Simulation summary

Calculations on Bi$_2$Se$_3$ (R$\bar{3}$c, no. 167) with HSE06 yield a calculated energy band gap of 1.0 eV. In experiments on Bi2Se3 (tetradymite, R-3m), the band gap is 0.27 eV (298 K). With r²SCAN+rVV10, we obtain for a (100)-oriented surface of BaHgSnTe$_4$ (I222, no. 23) a specific surface energy of 0.3 J m-2. Calculations on Sn$_5$C (P$\bar{3}$m1, no. 164) with r²SCAN yield a net magnetic moment μ of 0.0 μ_B/atom. Calculations on Mo$_3$Te$_5$ (P$\bar{1}$, no. 2) with r²SCAN+rVV10 yield a formation energy of -0.3 eV atom⁻¹. Calculations on Co7Ni (Fm-3m) with r²SCAN yield a compression modulus of 211 GPa. Calculations on CoRh$_2$Se$_4$ (Fd$\bar{3}$m, no. 227) with r²SCAN linear response yield an energy width of the spin-wave dispersion from a linear-response (LR) calculation of 75 meV, a paramagnetic Curie temperature θ$_p$ from linear-response theory of -281 K, a spin-wave speed c from linear-response exchange parameters of 37.1 km s⁻¹ and a T_N^MFA (linear response) of 365 K. Calculations on SrNiC (C2/m, no. 12) with r²SCAN (remark: the magnetic order is undecided) yield a largest local moment of 0.62 Bohr magnetons, a saturation magnetic polarisation J$_s$ of 0.00 T, a magnitude of the spin polarization at the Fermi level of 0.00 % and a min(E$_{non}$-FM) − E$_{FM}$ of -4 meV per magnetic atom. Calculations on NiFe$_2$O$_4$ (C2/m, no. 12) with HSE06 yield a net magnetic moment μ of 0.0 μ_B/atom. Experimentally, NiFe2O4 (inverse spinel, Fd-3m) has a saturation moment per atom of 0.329 μB (0 K). With r²SCAN, we obtain for Zn$_3$GaN$_3$ (Pca2$_1$, no. 29) a cell volume per atom of 13 Å^3/atom. Calculations on AsF$_3$ (Pna2$_1$, no. 33) with r²SCAN+rVV10 yield a net magnetic moment μ of 0.0 μ_B/atom. With rev-vdW-DF2, we obtain for La12Cu5AlSi3Te3S25 (P1) a formation energy of -1.6 eV atom⁻¹. With r²SCAN, we obtain for In$_2$NbO$_3$ (P$\bar{3}$, no. 147) a cell volume per atom of 17 Å^3/atom. Calculations on Co2Au2Se5 (C2/m) with r²SCAN+rVV10 yield a cell volume per atom of 19 Å^3/atom. Calculations on Cu2Au4O3 (P-3m1) with r²SCAN (remark: the magnetic order is undecided) yield a largest local moment of 0.94 Bohr magnetons, a saturation magnetic polarisation J$_s$ of 0.08 T, a magnitude of the spin polarization at the Fermi level of 2 % and a min(E$_{non}$-FM) − E$_{FM}$ of -2 meV per magnetic atom. With r²SCAN, we obtain for the (121) surface of CuScZrS4 (Imma) a specific surface energy of 0.7 J m-2. Calculations on MnFeF$_5$ (C2/c, no. 15) with HSE06 yield a cell volume per atom of 13 Å^3/atom. Calculations on ZnBe$_2$Te$_3$ (C2, no. 5) with r²SCAN+rVV10 yield a density of 5.34 g cm⁻³, an energy above the convex hull of competing phases of 9 meV per atom and a cohesive energy of 3.30 eV atom⁻¹. With r²SCAN+rVV10, we obtain for CuHgPCl (I4$_1$/amd, no. 141) a cell volume per atom of 25 Å^3/atom. Calculations on BaNi3Se4 (P2) with r²SCAN yield a cell volume per atom of 24 Å^3/atom. Calculations on MgV$_2$Se$_4$ (C2/m, no. 12) with r²SCAN+rVV10 yield a density of 5.18 g cm⁻³, an energy above the convex hull of competing phases of 12 meV per atom and a cohesive energy of 4.34 eV atom⁻¹. With r²SCAN+rVV10, we obtain for Pb$_6$S$_5$ (C2/m, no. 12) a density of 7.78 g cm⁻³, an energy above the convex hull of competing phases of 100 meV per atom, a cohesive energy of 3.60 eV atom⁻¹ and a DOS at the Fermi level of 0.05 per eV per atom. Calculations on Ca$_2$Pd$_2$O$_5$ (Pbam, no. 55) with r²SCAN yield a formation energy of -1.8 eV atom⁻¹. Calculations on LiSr$_3$Ni$_2$N$_3$ (Cccm, no. 66) (double counting: fixed, bands: r2scan, kelvin: 600) with r²SCAN+DMFT at 600 K with a fixed double counting yield a spectral weight on magnetic ions normalised to the total at the poorer edge of the DMFT energy gap, assigned 0 if there is no gap or a broad band sets it of 0.00 %. With r²SCAN, we obtain for Y$_7$Zn$_2$H$_{10}$ (I4/mmm, no. 139) a formation energy of -0.7 eV atom⁻¹. With r²SCAN, we obtain for Cr3Ni3Pd (P4/mmm) a net magnetic moment μ of 0.1 μ_B/atom. With r²SCAN, we obtain for GaCl$_3$ (R$\bar{3}$c, no. 167) a density of 3.44 g cm⁻³, an energy above the convex hull of competing phases of 156 meV per atom and a cohesive energy of 2.84 eV atom⁻¹. When GaCl3 (phase not stated) is measured, the cohesive energy is 2.97 eV per atom (heats of formation). When GaCl3 (triclinic, P-1) is measured, the density is 2.47 g/cm³. Calculations on Co$_3$Ni$_4$ (I4/mmm, no. 139) (element: Co) with r²SCAN, initial state alone yield a mean initial-state Co 2p3/2 core-level binding energy of 779.14 eV and a range of initial-state Co 2p3/2 binding energies across sites of 0.01 eV. Calculations on NaCdP (P4/nmm, no. 129) with the relaxation of a second structure type (r²SCAN) yield a DFT bandgap difference (half-Heusler minus original structure) of -0.20 eV and a ΔV/V$_{initial}$ (initial phase → half-Heusler) of -2.1 %. With diffusion Monte Carlo on cohesion (with LDA's fixed nodes), we obtain for O-form P$_2$O$_5$ a DMC cohesive energy of 5.09 eV atom⁻¹. Experimentally, P4O10 (phase not stated) has a cohesive energy of 1612.8 kcal/mol (crystalline, atomization enthalpy at 298 K, thermochemical enthalpies). Calculations on CoBe$_3$O (P$\bar{4}$m2, no. 115) with GGA-PBEsol yield a net magnetic moment μ of 0.0 μ_B/atom. With GGA-PBEsol, we obtain for Ta4Ir5As5 (I-4) a formation energy of -0.4 eV atom⁻¹. With r²SCAN+U, we obtain for Ni3NbO6 (P-3m1) (remark: the magnetic order is undecided) a net magnetic moment μ of 0.0 μ_B/atom.